low-density amorphous InGaZnO4 (4.75 g/cm³) with an O vacancy, structure 8, 168 atoms per cell / HSE06 (relaxed in HSE06) (remark: a learned potential made the glass; not checked against measurements; corrected for the glass's own relaxation; a lower path may be missing) / long-range diffusion barrier relative to the most stable site, q = +2 1.56 eV